Computed values

When trigonal SiGe in #156 (under 4 GPa) is calculated with DFT-PBEsol, the lowest zone-center optical phonon frequency (negative if imaginary) is 50.12 cm⁻¹.

We ran DFT-PBEsol on monoclinic Sn₄S₅Se₃ in #8 and found that its volume per atom is 24 Å3/atom.

We ran PET-OMat-S+D3(BJ) (machine-learned potential) on orthorhombic In₃GaSbAs₃ in #25 (+2% biaxial strain in (001), no Poisson relaxation) and found that its energy difference ΔE with respect to the unstrained lattice is 7.845 meV atom⁻¹ and its mean biaxial stress (tension positive) is 2.098 GPa.

When monoclinic InAl₇P₅As₃ in #8 is calculated with GFN1-xTB (tight binding) (remark: without LO-TO splitting), the highest Γ-point phonon frequency is 412 cm⁻¹.